DFT results

When the vacancy–Si complex (V_{Al}–Si_{Al}) in aluminium nitride (AlN) is calculated with hybrid DFT (HSE06) (remark: another spin is within 0.1 eV), the defect magnetic moment μ in the q = +2 state is 0 μB and the defect magnetic moment μ in the q = +1 state is 3 μB.
When Be on C's site next to interstitial H in C [Fd-3m] is calculated with hybrid DFT (HSE06), the defect magnetic moment μ in the q = 0 state is 1 μB and the defect magnetic moment μ in the q = -1 state is 0 μB.
When the Si–Si complex (Si_{Al}–Si_{Al}) in theta-aluminium oxide is calculated with hybrid DFT (HSE06), the defect magnetic moment μ in the q = +2 state is 0 μB, the defect magnetic moment μ in the q = 0 state is 0 μB and the defect magnetic moment μ in the q = -2 state is 0 μB.
We ran hybrid DFT (HSE06) on P on Si's site next to Ti on Hf's site in HfSiO4 [I41/amd] and found that its defect magnetic moment μ in the q = +1 state is 0 μB, its defect magnetic moment μ in the q = 0 state is 1 μB, its defect magnetic moment μ in the q = -1 state is 2 μB, its defect magnetic moment μ in the q = -2 state is 1 μB and its defect magnetic moment μ in the q = -3 state is 2 μB.
When Mg replacing Ge (Mg_{Ge}) in α-quartz germanium oxide [P3₁21] is calculated with hybrid DFT (HSE06) (remark: the host may rearrange around Mg_Ge(+2); another spin is within 0.1 eV), the defect magnetic moment μ in the q = +2 state is 4 μB.
We ran hybrid DFT (HSE06) on a vacancy on the Al sublattice (V_{Al}) in rhombohedral lanthanum aluminum oxide and found that its defect magnetic moment μ in the q = 0 state is 1 μB and its defect magnetic moment μ in the q = -3 state is 0 μB.
We ran hybrid DFT (HSE06) on the C–B complex (C_{N}–B_{N}) in h-boron nitride [P6₃/mmc] (remark: B_N–C_N(+3) may not be converged) and found that its defect magnetic moment μ in the q = +3 state is 0 μB.
When the Mg–Al complex (Mg_{Ti}–Al_{Ti}) in rutile (titanium(IV) oxide) is calculated with hybrid DFT (HSE06) (remark: sensitive to the host's soft mode; the host may rearrange around Al_Ti–Mg_Ti(+1)), the defect magnetic moment μ in the q = +1 state is 2 μB.
We ran hybrid DFT (HSE06) on the Zn–As complex (Zn_{Ga}–As_{N}) in gallium mononitride (GaN) (remark: As_N–Zn_Ga can rearrange into a lower defect) and found that its defect magnetic moment μ in the q = 0 state is 1 μB and its defect magnetic moment μ in the q = -1 state is 0 μB.
We ran hybrid DFT (HSE06) on the Fe–Ga complex (Feᵢ–Ga_{Si}) in elemental silicon (Si) and found that its defect magnetic moment μ in the q = +1 state is 4 μB and its defect magnetic moment μ in the q = 0 state is 3 μB.
We ran hybrid DFT (HSE06) on H at an interstitial site (Hᵢ) in zinc telluride (ZnTe) and found that its defect magnetic moment μ in the q = +1 state is 0 μB and its defect magnetic moment μ in the q = -1 state is 0 μB.
When the vacancy–Al complex (V_{O}–Al_{La}) in hexagonal lanthanum(III) oxide is calculated with hybrid DFT (HSE06), the defect magnetic moment μ in the q = +2 state is 0 μB, the defect magnetic moment μ in the q = +1 state is 1 μB, the defect magnetic moment μ in the q = 0 state is 0 μB and the defect magnetic moment μ in the q = -1 state is 1 μB.
We ran hybrid DFT (HSE06) on In on Cd's site next to interstitial H in zinc-blende CdTe [F-43m] and found that its defect magnetic moment μ in the q = +2 state is 0 μB and its defect magnetic moment μ in the q = 0 state is 0 μB.
We ran hybrid DFT (HSE06) on Cd on Ga's site next to a vacancy of Ga in zinc-blende GaP [F-43m] (remark: Cd_Ga–v_Ga(0) can rearrange into a lower defect; the host may rearrange around Cd_Ga–v_Ga(0); Cd_Ga–v_Ga can rearrange into a lower defect) and found that its defect magnetic moment μ in the q = 0 state is 0 μB.
We ran hybrid DFT (HSE06) on Cu on Zn's site next to S on O's site in wurtzite ZnO [P63mc] (remark: Cu_Zn–S_O(+4) may not be converged; Cu_Zn–S_O can rearrange into a lower defect) and found that its defect magnetic moment μ in the q = +4 state is 1 μB.
When the Sr–Ga complex (Sr_{Hf}–Ga_{Hf}) in monoclinic hafnium zirconate (HfZrO₄) [Pc] (ordered alloy) is calculated with hybrid DFT (HSE06) (remark: the host may rearrange around Ga_Hf–Sr_Hf(-1)), the defect magnetic moment μ in the q = -1 state is 0 μB.
We ran hybrid DFT (HSE06) on P on In's site next to S on P's site in zinc-blende InP [F-43m] and found that its defect magnetic moment μ in the q = +1 state is 0 μB.
We ran hybrid DFT (HSE06) on Al on Si's site next to Ge on Si's site in 4H-SiC [P63mc] and found that its defect magnetic moment μ in the q = 0 state is 1 μB and its defect magnetic moment μ in the q = -1 state is 0 μB.
When Hf on Si's site next to interstitial K in alpha-quartz SiO2 [P3221] is calculated with hybrid DFT (HSE06) (remark: the host may rearrange around Hf_Si–K_i(-1)), the defect magnetic moment μ in the q = -1 state is 0 μB.
When Ta on Sn's site next to a vacancy of Sn in rutile SnO2 [P42/mnm] is calculated with hybrid DFT (HSE06) (remark: the host may rearrange around Ta_Sn–v_Sn(0); Ta_Sn–v_Sn can rearrange into a lower defect), the defect magnetic moment μ in the q = 0 state is 1 μB.
When S on O's site next to a vacancy of Ga in β-Ga2O3 [C2/m] is calculated with hybrid DFT (HSE06) (remark: S_O–v_Ga(+5) may not be converged; S_O–v_Ga can rearrange into a lower defect), the defect magnetic moment μ in the q = +5 state is 0 μB.
When the Ta–Ba complex (Ta_{Hf}–Ba_{Hf}) in monoclinic hafnium dioxide [P2₁/c] is calculated with hybrid DFT (HSE06) (remark: the host may rearrange around Ba_Hf–Ta_Hf(+2); a lower state of Ba_Hf–Ta_Hf(+2) may be missing), the defect magnetic moment μ in the q = +2 state is 1 μB.
When the vacancy–F complex (V_{Y}–F_{O}) in cubic yttrium(III) oxide is calculated with hybrid DFT (HSE06), the defect magnetic moment μ in the q = -2 state is 0 μB.
We ran hybrid DFT (HSE06) on the H–vacancy complex (Hᵢ–V_{W}) in 2H-tungsten(IV) sulfide and found that its defect magnetic moment μ in the q = 0 state is 1 μB and its defect magnetic moment μ in the q = -2 state is 1 μB.